Calculated properties

- glassy InGaZnO4, Zn atom (bonded to 4 O; to 5 O without the defect; 2.58 Å from the defect) at an O vacancy (charge +2; the missing O was bonded to 1 In and 3 Zn; nearest metals Zn at 2.0 Å, Zn at 2.1 Å, In at 2.3 Å, Zn at 2.6 Å and In at 3.2 Å): LAK on r2SCAN geometries (remark: such values missed their lab check; a learned potential made the glass) C_Q(⁶⁷Zn) -15.3 MHz